DFT (r2SCAN) run on GeMg2Se4 (space group No. 121), (101)-oriented surface, 5.2 Å thick finished: ionisation energy = 6.57 eV
r2SCAN+D4 run on AsSb3Se6 (space group No. 11), 2D form, 2-layer stack finished: electron affinity = 4.49 eV
rVV10 run on PSe4Y (space group No. 2), 2D form, 1 ML finished: electron affinity = 4.76 eV
DFT-PBEsol run on F2HNa (space group No. 58), neutral vacancy on the H sublattice, relative to the pure elements, supercell of 32 atoms finished: energy of formation = 4.03 eV
DFT-PBEsol run on CsMo3S3 (space group No. 176) finished: atomic volume = 23.2 Å³ per atom
hybrid DFT (HSE06) run on Cr4InNiSe8 (space group No. 119), substitutional I on the Se site (next to 3 Cr and 1 Ni), substituted fraction x = 1/16 (remark: doubtful) finished: total magnetization of the cell = 22.89 Bohr magnetons, highest spin magnetic moment among all atomic sites = 3.278 Bohr magnetons
HISS run on Ag3Te (space group No. 194), (0001)-oriented surface, 4.7 Å thick finished: calculated band gap = 0.53 eV
vdW-DF-cx run on Au3Cu7 (space group No. 2), neutral vacancy on the Cu sublattice (site 4 of 4), supercell of 30 atoms finished: density of states within about 0.4 eV of the Fermi energy = 0.281 states/eV per atom
DFT-PBEsol run on Z-phase CrNTa (space group No. 129) finished: density of states within about 0.2 eV of the Fermi energy = 0.363 states/eV per atom
DFT-PBEsol run on Zr2Ta2WC5 (space group Cm), neutral Zr vacancy (site 2 of 2), 30-atom cell finished: density of states within about 0.4 eV of the Fermi energy = 0.267 states/eV per atom
DFT (r2SCAN) run on RhV7 (space group No. 139), (100)-oriented surface, 8.4 Å thick finished: surface formation energy = 2.81 J/m^2
r2SCAN+SOC run on CuPSe (space group No. 62), (001)-oriented surface, 8.0 Å thick (remark: doubtful: it includes the strain energy of another functional's geometry) finished: surface formation energy = 1.10 J/m^2